isotropic Eliashberg theory in r2SCAN predicts that Pd5P2 (C2/c) has a r2SCAN superconducting transition temperature from isotropic Eliashberg theory of 0.6 K. In the lab, Pd5P2 (phase not stated) shows a superconducting temperature of 0.7 K.